Simulation summary

## Ba(ClO2)2 [Imm2]
HSE06, on the structure from r2SCAN results
HSE06 electronic dielectric constant: 2.64

## CaCl₃I [P2/m, monoclinic]
HSE06, on the structure from r2SCAN+rVV10 results
HSE06 electronic dielectric constant: 3.16